| Formula | Case | Theory | Remark | Result |
|---|---|---|---|---|
| clean Ge(100)-p(2×2) with buckled dimers | Ti atom (in Cl3Ti; bonded to 3 Cl, and to 2 Ge of the surface) of the adsorbed product of the step TiCl4 → TiCl3* + Cl*, coverage 0.78 × 10¹⁴ cm⁻² | PBEsol ΔSCF on r2SCAN+rVV10 geometries | not checked against measurements; the product may have lower forms; less sure, as electrons probably drifted into a level that the hole pulls down; less sure for a transition metal in a compound | core-level Ti 2p3/2 binding-energy shift (relative to Ti bonded to 4 Cl in gaseous TiCl4) -4.24 eV |
| bare CoSi2(111), ending in a Si-Co-Si trilayer | Ti atom (bonded to 4 I, and to Co and 3 Si of the surface) of intact adsorbed TiI4, coverage 0.91 per nm² | RPBE ΔSCF on r2SCAN+rVV10 geometries | not checked against measurements; partly dissociated, with a bond stretched by over 18%; at best metastable, as a reacted form is lower; less sure for a transition metal in a compound | core-level Ti 2p3/2 binding-energy shift (relative to Ti bonded to 4 I in gaseous titanium tetraiodide, after adding the adsorbate-free surface's work function) -2.95 eV |
| clean rutile TiO2(110) surface | surface Ti atom (bonded to 5 O, and to Cl of the adsorbate; 1.0 Å below the adsorbate-free surface's top heavy atom) beside reacted SiMe3Cl (split into C3H9Si (on O) and Cl (on Ti)), coverage 0.87 × 10¹⁴ cm⁻² | r2SCAN ΔSCF on r2SCAN+rVV10 geometries | its lab check passed, but had no case like this; other products may be lower; less sure, as electrons probably drifted into a level that the hole pulls down; less sure for a transition metal in a compound | core-level Ti 2p3/2 binding-energy shift (relative to the substrate's own line) 0.20 eV; final-state (screening) part of the Ti 2p3/2 shift (relative to the substrate's own line) 0.02 eV |
| clean TiN(100) slab | surface Ti atom (bonded to 5 N, and to Al of the adsorbate; 0.1 Å below the adsorbate-free surface's top heavy atom) beside the adsorbed product of the step AlMe2Cl → AlMeCl* + Me*, coverage 0.86 × 10¹⁴ cm⁻² | PBEsol ΔSCF on r2SCAN+rVV10 geometries | its lab check passed, but had no case like this; the program warned about the relaxation's electronic state; the product may have lower forms | core-level Ti 2p3/2 binding-energy shift (relative to the substrate's own line) -0.17 eV |
| OH-terminated 4H-SiC(0001) (one OH per surface Si atom) | Ti atom (in C6H18N3Ti; bonded to 3 N, and to O of the surface) of the adsorbed product of the step O-H* + Ti(NMe2)4 → O-Ti(NMe2)3* + HNMe2, coverage 1.02 × 10¹⁴ cm⁻² | PBEsol ΔSCF on r2SCAN+rVV10 geometries | not checked against measurements; an idealized termination; the product may have lower forms; less sure for a transition metal in a compound | core-level Ti 2p3/2 binding-energy shift (relative to Ti bonded to 4 N in gaseous Ti(NMe2)4) 0.63 eV |
| adsorbate-free Pt(111) | Ti atom (in Cl2Ti; bonded to 2 Cl, and to 4 Pt of the surface) of the adsorbed product of the step TiCl3* → TiCl2* + Cl* (earlier: TiCl4 dissociates at its bond to Cl), coverage 0.94 × 10¹⁴ cm⁻² | RPBE ΔSCF on r2SCAN+rVV10 geometries | not checked against measurements; the program warned about the relaxation's electronic state; the product may have lower forms; less sure for a transition metal in a compound | core-level Ti 2p3/2 binding-energy shift (relative to Ti bonded to 4 Cl in gaseous TiCl4, after adding the adsorbate-free surface's work function) -3.98 eV |
| clean C54-TiSi2(001) slab | surface Ti atom (bonded to 8 Si, and to Cl of the adsorbate; 0.1 Å above the adsorbate-free surface's top heavy atom; one of 2 alike) beside intact adsorbed WCl5, coverage 0.64 × 10¹⁴ cm⁻² | r2SCAN ΔSCF on r2SCAN+rVV10 geometries | its lab check passed, but had no case like this; the thin slab distorts; the surface is metastable, as it has a lower form; at best metastable, as a reacted form is lower | core-level Ti 2p3/2 binding-energy shift (relative to the substrate's own line) 0.70 eV; initial-state part of the Ti 2p3/2 shift (relative to the substrate's own line) 1.05 eV; final-state (screening) part of the Ti 2p3/2 shift (relative to the substrate's own line) -0.35 eV |
| clean GaN(10-10) slab | Ti atom (bonded to 4 Cl, and to 2 N of the surface) of intact adsorbed TiCl4, coverage 1.01 × 10¹⁴ cm⁻² | PBEsol ΔSCF on r2SCAN+rVV10 geometries | not checked against measurements; partly dissociated, with a bond stretched by over 18%; less sure, as electrons probably drifted into a level that the hole pulls down; less sure for a transition metal in a compound | core-level Ti 2p3/2 binding-energy shift (relative to Ti bonded to 4 Cl in gaseous TiCl4) -2.84 eV |